DFT results

LAK on r²SCAN geometries run on InGaZnO₄ (amorphous, low density, 5.53 g/cm³), O atom (neighbours In at 2.05 Å (which has 4 O), In at 2.21 Å (5 O), In at 2.22 Å (5 O); 3.24 Å from the defect) at an O vacancy (charge +1; the missing O was bonded to 1 In, 1 Ga and 1 Zn; nearest metals Ga at 1.9 Å, In at 2.1 Å, Zn at 2.7 Å, Zn at 2.8 Å and Zn at 3.4 Å) (remark: not checked against measurements; a learned potential made the glass; it may ionize in a larger cell; this form is never the stable one in HSE06) finished: A_iso(¹⁷O) = -38.9 MHz, smallest-magnitude ¹⁷O A-tensor principal component = -28.2 MHz, intermediate-magnitude principal value of the ¹⁷O hyperfine tensor = -29.0 MHz, oxygen-17 principal hyperfine parameter A of largest magnitude = -59.5 MHz